Compound & Symmetry & Case & Theory & Result \\
\hline
Ca$_{2}$AsH & P4/nmm, No. 129 & using the Ca$_{2}$SbH cell parameters & r²SCAN & elastic tensor component C$_{33}$ 70.63 GPa; elastic tensor component C$_{44}$ 19.95 GPa; VRH Poisson's ratio 0.283 \\
Al$_{10}$Co$_{2}$NbTaTi$_{2}$ & I4/mmm, No. 139 & - & GGA-PBEsol & elastic tensor component C$_{33}$ 232.0 GPa; elastic tensor component C$_{44}$ 98.70 GPa; VRH Poisson's ratio 0.247; longitudinal acoustic velocity (polycrystalline average) 6.818 km/s; polycrystalline shear wave velocity 3.950 km/s; θ$_{D}$ from the mean sound velocity 531.4 K \\
Au$_{2}$Ta$_{2}$C & R$\bar{3}$m, No. 166 & - & GGA-PBEsol & elastic tensor component C$_{33}$ 330.5 GPa; elastic tensor component C$_{44}$ 84.07 GPa; VRH Poisson's ratio 0.365; longitudinal acoustic velocity (polycrystalline average) 4.168 km/s; polycrystalline shear wave velocity 1.923 km/s; θ$_{D}$ from the mean sound velocity 261.2 K \\
GaSc$_{2}$YC & P4/mmm, No. 123 & using the YSc$_{2}$AlC cell parameters & GGA-PBEsol & elastic tensor component C$_{33}$ 211.9 GPa; elastic tensor component C$_{44}$ 65.22 GPa; VRH Poisson's ratio 0.172; longitudinal acoustic velocity (polycrystalline average) 6.570 km/s; polycrystalline shear wave velocity 4.137 km/s; θ$_{D}$ from the mean sound velocity 504.2 K \\
Ni2CuGa & P4/mmm & - & r²SCAN & elastic tensor component C$_{33}$ 231.9 GPa; elastic tensor component C$_{44}$ 126.6 GPa; VRH Poisson's ratio 0.313; longitudinal acoustic velocity (polycrystalline average) 5.673 km/s; polycrystalline shear wave velocity 2.961 km/s; θ$_{D}$ from the mean sound velocity 439.1 K \\
Pt$_{5}$ScAs & P4/mmm, No. 123 & - & GGA-PBEsol & elastic tensor component C$_{33}$ 299.1 GPa; elastic tensor component C$_{44}$ 84.45 GPa; VRH Poisson's ratio 0.332; longitudinal acoustic velocity (polycrystalline average) 4.474 km/s; polycrystalline shear wave velocity 2.244 km/s; θ$_{D}$ from the mean sound velocity 297.7 K \\
AgSr$_{2}$O$_{2}$I & R$\bar{3}$m, No. 166 & - & GGA-PBEsol & elastic tensor component C$_{33}$ 83.57 GPa; elastic tensor component C$_{44}$ 14.76 GPa; VRH Poisson's ratio 0.336; longitudinal acoustic velocity (polycrystalline average) 3.832 km/s; polycrystalline shear wave velocity 1.905 km/s; θ$_{D}$ from the mean sound velocity 220.0 K \\
Al$_{2}$ZnPt$_{2}$ & P$\bar{3}$m1, No. 164 & pressurized to 8 GPa & HSEsol & elastic tensor component C$_{33}$ 347.6 GPa; elastic tensor component C$_{44}$ 79.82 GPa; VRH Poisson's ratio 0.336; longitudinal acoustic velocity (polycrystalline average) 5.198 km/s; polycrystalline shear wave velocity 2.584 km/s; θ$_{D}$ from the mean sound velocity 349.9 K \\